DFT results

With r2SCAN meta-GGA, we obtain for CsAg3F6 in P1 an average Bader charge of Cs of 0.93 e, an average Bader charge of Ag of 1.09 e and an average Bader charge of F of -0.70 e. Calculations on Cr2MnFeN in P4/mmm with r2SCAN meta-GGA yield a per-atom electron population of the occupied N(2p) states of 4.2 and a centroid of the occupied N 2p PDOS (E<sub>F</sub> = 0) of -6.77 eV. With r2SCAN meta-GGA, we obtain for SrPbBi2TiNb2O12 in I4mm a formation energy from the elements of -2.5 eV atom⁻¹. With r2SCAN meta-GGA, we obtain for TiTaRh<sub>6</sub> intermetallic in P4/mmm, no. 123 an optical dielectric constant (real part, 633 nm) of 7.9 and an imaginary dielectric function ε<sub>2</sub>(633 nm) of 48. With r²SCAN+rVV10, we obtain for tantalum nickel telluride (TaNiTe<sub>5</sub>) in Cmcm, no. 63 (remark: metallic, and in good metals electrons carry most of the heat) a K/G of 1.95, a P-wave velocity V<sub>P</sub> of 2.84 km s⁻¹, a shear wave velocity of 1.57 km s⁻¹, a Debye sound velocity v<sub>D</sub> of 1.75 km s⁻¹, a Debye temperature θ<sub>D</sub> of 174 K and a lower limit of lattice thermal conductivity of 0.37 W m-1 K-1. With r2SCAN meta-GGA, we obtain for Th2BeC2 in I4/mmm an Im ε<sub>inter</sub> at ħω = 0.5 eV of 23, an Im ε<sub>inter</sub> at ħω = 0.75 eV of 15, an Im ε<sub>inter</sub> at ħω = 1 eV of 7.5, an Im ε<sub>inter</sub> at ħω = 1.25 eV of 6.7, an Im ε<sub>inter</sub> at ħω = 1.5 eV of 9.1 and an Im ε<sub>inter</sub> at ħω = 2 eV of 9.0. Calculations on Ca2NiAuN in P4/mmm with r2SCAN meta-GGA yield a CIELAB lightness L* of 77, an a* value of -3, a CIELAB b* (+ yellow, − blue) of 8 and a colour coordinate C* (CIELAB) of 8. With r2SCAN meta-GGA, we obtain for Cr2RhIr5 in Amm2 a modulus of the Cr atomic spin moment with SO coupling of 2.03 μ_B, a modulus of the Rh atomic spin moment with SO coupling of 0.32 μ_B, a modulus of the Ir atomic spin moment with SO coupling of 0.33 μ_B and a total spin magnetic moment with spin-orbit coupling of 2.09 μB per formula unit.